DFT results

We ran r2SCAN+rVV10 on the etch step *RuF3 + *F → RuF4(g) (the Ru is an adatom, and takes F from the terrace) on (110) RuAl with 9.0 F nm⁻² on its terrace (A = 1.00 nm² per surface cell) (remark: other bonds change too; r2SCAN+rVV10's magnetism here may be an artefact; the saddle may be that of another motion) and found that its Ru-F separation at the saddle point (bond formed in the reaction) is 2.80 Å, its r(Ru-F) at the TS, bond broken is 3.87 Å and its lower limit of the imaginary vibrational frequency at the transition state is 151 1/cm.